Simulation summary

At the transition-state theory on r2SCAN+rVV10 level, the reaction Si-H* + WCl5 → Si-WCl4* + HCl (ligand exchange on a hydrogen-ended surface) on Si(100)-2×1 fully terminated by H–Si–Si–H dimers (computational cell spanning 1.18 nm^2) (remark: not checked against measurements) shows a log10 of the gas-surface reaction rate per available site (s⁻¹) at a reactant partial pressure of 1 Torr and 100 °C of -3.4, a log10 of the gas-surface reaction rate per available site (s⁻¹) at a reactant partial pressure of 1 Torr and 200 °C of -2.7, a log10 of the gas-surface reaction rate per available site (s⁻¹) at a reactant partial pressure of 1 Torr and 300 °C of -2.2, a log10 of the gas-surface reaction rate per available site (s⁻¹) at a reactant partial pressure of 1 Torr and 400 °C of -1.8, a log10 of the first-order rate constant in s⁻¹ for barrier crossing from the adsorbed state at 100 °C of -0.4 and a log10 of the first-order rate constant in s⁻¹ for barrier crossing from the adsorbed state at 200 °C of 2.4.
According to PBEsol, polar orthorhombic (Pca21) HfO2 with Ho on 6.25% of the cation sites and compensating vacancies on 1.56% of the O sites (stress-free, one quasi-random Hf30Ho2O63 cell, single domain, axis 1 the long one and 3 along the polarization as counted from fluorite) (remark: not checked against measurements) has a stiffness matrix element C44 of 85 GPa, a stiffness matrix element C55 of 81 GPa and a stiffness matrix element C66 of 118 GPa.
According to rev-vdW-DF2, sulfur ingress at the Al/Rh-terminated (110) face of RhAl (areal density 1.3 S nm⁻², inward hop from the lowest-energy on-surface site to the lowest-energy site between 2.15 and 4.3 Å deep) (remark: not checked against measurements; the saddle leads to a state with a displaced host atom) has an overall barrier height excluding zero-point energy of 6.21 eV, a zero-point energy (ZPE) contribution to the activation barrier of 0 eV and a pre-exponential factor at 300 °C of 3e+12 s⁻¹.
At the HSE06-D3//r2SCAN+rVV10 level, acetic acid adsorbed on Ge(110), with one H on each top Ge atom (coverage 0.74 per nm², intact) (remark: not checked against measurements) shows an adsorption energy, negative when adsorption is favourable of -0.27 eV.